Computed values

ordered In₀.₅Al₀.₅N [P3m1], neutral Cuᵢ, 36-atom supercell, referenced to the pure elements; SevenNet-0 (machine-learned potential); formation energy: 3.2 eV
(100)-oriented BCT-zinc oxide surface, film thickness 8.3 Å; PBEsol; electron affinity (EA): 4.6 eV [measured: ZnO (wurtzite, P63mc): electron affinity 4.35 eV]
hexagonal zinc sulphide, neutral Oᵢ, Zn-rich case, periodic cell with 36 atoms; r²SCAN+rVV10 (remark: doubtful: it includes the strain energy of another functional's geometry); formation energy: 0.2 eV
RuNi3 [Pmmn], (100) surface, 6.2 Å film; PBEsol; surface energy γ: 2.4 J/m2
ordered GaSe₀.₅S₀.₅, neutral Ga_Se in a sheet, 32-atom supercell, referenced to the pure elements; MACE-MPA-0 (machine-learned potential); formation energy: 2.5 eV
ordered Ge₀.₄₃₇₅Si₀.₅₆₂₅ [P3m1], P_Si (site 4 of 9), substituted fraction x = 1/27; PBE; ΔE_sub: 0.4 eV
Ga₃AlAs₂Bi₂ [Pm], Si_Ga (site 3 of 3), with 8.33% silicon; PBE; density of electronic states g(E) within roughly 0.4 eV on either side of the Fermi level: 0.155 states/eV per atom
MnNiTe₂ (manganese nickel telluride) [P3̄m1], (101̄0)-oriented surface, film thickness 7.0 Å; PBE; density of electronic states g(E) within roughly 0.2 eV on either side of the Fermi level: 0.637 states/eV per atom; spin polarisation near the Fermi level: 19.03 %; highest spin magnetic moment among all atomic sites: 3.698 Bohr magnetons
IrAgSi2 [Pmn21], (100) surface, 7.1 Å film; optB88-vdW; vacuum work function: 4.8 eV
ordered PbSe₀.₅Te₀.₅ [R3̄m]; r2SCAN (remark: doubtful: it includes the strain energy of another functional's geometry); E_form: -0.6 eV per atom
HfBr4 [P2/c]; rev-vdW-DF2 (remark: doubtful); orientationally averaged effective hole mass (harmonic average): 1.117 mₑ
TiSiO₄ (titanium orthosilicate) [Cmmm], Ta_Ti, substituted fraction x = 1/4; PBEsol (remark: doubtful: it includes the strain energy of another functional's geometry); ΔE_sub: 0.8 eV
LiSc₂NbO₆ (lithium scandium niobium oxide) [Pm]; PBEsol (remark: doubtful); orientationally averaged effective hole mass (harmonic average): 2.314 mₑ
Ba₄Ge₂Se₄TeS₃ [Pm]; PBEsol (remark: doubtful: the cell and its end members may not have kept one structure); formation energy referenced to the P21/m phases of Ba₂GeSe₂Te₂ and Ba₂GeSe₂S₂: 7.176 meV atom⁻¹
ordered Zn₀.₂₅Cd₀.₇₅Te [P4̄3m]; B3LYP (remark: doubtful: it includes the strain energy of another functional's geometry); formation energy referenced to the F4̄3m phases of CdTe and ZnTe: 7.092 meV atom⁻¹
LiBiSeTe [Pmn21]; optB88-vdW; theoretical energy band gap: 0.8 eV
(110)-oriented cubic potassium fluorosilicate surface, film thickness 5.7 Å; r2SCAN; surface energy γ: 0.2 J/m2
diamond (carbon); HSE06; theoretical energy band gap: 5.3 eV [measured: band gap 5.3 eV (diamond, 300 K)]
HfGeO₄ (hafnium germanate) [Cmmm]; HSE06@PBE; theoretical energy band gap: 3.2 eV
AuAg3 [Pmmn], (001) surface, 5.0 Å film; PET-OMat-S (machine-learned potential); surface energy γ: 0.7 J/m2
Ba₂ZrNbO₆ (barium zirconium niobium oxide) [P4/mmm], neutral Liᵢ, 30-atom supercell, referenced to the pure elements; r2SCAN; formation energy: 1.7 eV
AlGa₇As₄Sb₄ [P3m1]; r2SCAN; formation energy referenced to the P3m1 phases of Ga₂AsSb and Al₂AsSb: 7.609 meV atom⁻¹
Ga6Te3Se2S, sheet; PBE (remark: doubtful: the cell and its end members may not have kept one structure); mixing energy relative to isostructural Ga₂TeSe and Ga₂TeS sheets: -1.627 meV atom⁻¹
Mg₈S₄Se₃Te [P3m1], neutral Sᵢ, 48-atom supercell, referenced to the pure elements; optB88-vdW (remark: doubtful: it includes the strain energy of another functional's geometry); formation energy: 0.8 eV